Simulation summary

SevenNet-l3i5 (machine-learned potential) gives NbV3O8 (Pm) (remark: doubtful: the cell and its end members may not have kept one structure) an excess enthalpy over a mechanical mixture of Pnma VO₂ and Pnma NbO₂ of -77.27 meV per atom.
DFT (PBEsol) predicts that monoclinic ordered Mg₀.₂Zn₀.₅Hg₀.₃S₀.₆Se₀.₄ (C2) has a hole effective mass (harmonic mean over directions) of 0.271 m0 and an excess enthalpy over a mechanical mixture of I4̄m2 MgZn₄S₃Se₂ and I4̄m2 MgHg₄S₃Se₂ of 1.583 meV per atom.
hybrid DFT (HSE06) predicts that Ga at the Cd position in tetragonal ordered Mg₀.₂₅Cd₀.₂₅Hg₀.₅Te (P4̄2m) (1 out of 4) (remark: doubtful: it includes the strain energy of another functional's geometry) has a substitution energy E_sub of 0.9 eV.
hybrid DFT (HSE06) predicts that rhombohedral magnesium beryllium zinc sulfide MgBe₂Zn₂S₅ (R3m) has an effective mass of electrons of 0.42 m0.
DFT (PBEsol) predicts that Ta at the Nb position in cubic intermetallic Nb₃In (Pm3̄n) (1 out of 24) has an electronic DOS in a window of about ±0.4 eV centered on the Fermi energy of 1.288 states/eV per atom.
DFT (r2SCAN) gives monoclinic intermetallic Ru₂PtAg (Cm) a lattice constant a of 4.737 angstrom, a unit-cell edge length b of 2.735 angstrom and a unit-cell parameter c of 9.321 angstrom.
TASK predicts that monoclinic Al2 In3 N1 P4 (Cm) has a theoretical widest band gap in the vicinity of the Fermi level of 0.433 eV and a theoretical occupied-unoccupied gap of 0.433 eV.
DFT (LDA) predicts that Te substituting for S (site 2 of 2) in a sheet of ZrS2I2 (1 in 12) has a valence band maximum below the vacuum level of 6.0 eV.
rVV10 predicts that monoclinic intermetallic Sr₃Au₂Sn₄ (C2/m) (remark: doubtful: it includes the strain energy of another functional's geometry) has a formation energy per atom of -0.6 eV atom⁻¹.
vdW-DF3-opt2 predicts that the tetragonal intermetallic TiRhCu(110) surface (I4mm) (11.1 Å thick) has an electronic DOS in a window of about ±0.2 eV centered on the Fermi energy of 0.771 states/eV per atom.
DFT (r2SCAN) gives tetragonal intermetallic BaMg₂PtAu (I4mm) a lattice constant a of 4.410 angstrom, a unit-cell parameter c of 12.29 angstrom, a density ρ of 8.033 g/cm^3, an average nearest-neighbour interatomic distance of 2.861 angstrom and a shortest interatomic distance d_min of 2.691 angstrom.
DFT (r2SCAN) predicts that the neutral Te self-interstitial in trigonal zirconium aluminum telluride Zr₆AlTe₂ (P31m) (27 atoms/cell) has a maximum host-atom displacement of 1.518 angstrom.
rev-vdW-DF2 gives La at the Y position in tetragonal YSi₂ (1 out of 10) (remark: doubtful: it includes the strain energy of another functional's geometry) a substitution energy E_sub of -0.1 eV.
DFT (LDA) gives the (100) surface of CaInO2Cl (C2/m) (5.4 Å film) a theoretical band gap of 1.1 eV.
DFT (LDA) predicts that Be17Hf2 (R-3m) has an electronic DOS in a window of about ±0.4 eV centered on the Fermi energy of 0.154 states/eV per atom.
DFT (r2SCAN) gives ZrTa3V8 (P3m1) a lattice constant a of 5.095 angstrom and a unit-cell parameter c of 8.150 angstrom.